First-principles data

We ran GGA-PBEsol on Ag₃CuAu₂Sn₂ in Amm2, orthorhombic (remark: without LO-TO splitting) and found that its highest optical phonon frequency at Γ is 165 cm⁻¹.

We ran r²SCAN on Al₅P₄Sb in R3m, rhombohedral ((0001) biaxial strain, ε∥ = +1%, ε⊥ = 0) and found that its ΔE vs. the undeformed cell is 2.658 meV per atom and its half-trace of the in-plane stress tensor (compression negative) is 1.912 GPa.

When KLiZnSe₂ in I4̄m2, tetragonal is calculated with LDA (remark: doubtful: it includes the strain energy of another functional's geometry), the formation energy per atom is -1.07 eV/atom.

When Ba₄Zn₂BiAsSb₂ in Pm, monoclinic is calculated with GGA-PBEsol, the formation energy per atom is -0.82 eV/atom.

We ran PET-OMAD-S (machine-learned potential) on MgMoCu2 in P4/mmm and found that its Voigt–Reuss–Hill shear modulus is 52.32 GPa, its aggregate Young's modulus Y (VRH) is 138.8 GPa, its elastic stiffness coefficient c11 is 199.4 GPa, its elastic stiffness coefficient c12 is 85.07 GPa, its elastic stiffness coefficient c13 is 120.5 GPa and its elastic stiffness coefficient c33 is 153.3 GPa.

When Li2Al2SeTe3 in C2 is calculated with GGA-PBEsol, the volume per atom is 27.7 Å³/atom.

When Cd₈S₆TeSe in Pm, monoclinic is calculated with r²SCAN, the Cd-site bond length averaged over the 4 nearest neighbours is 2.598 angstrom.

We ran rSCAN on AlPS₄ in I4̄, tetragonal and found that its formation energy per atom is -0.71 eV/atom.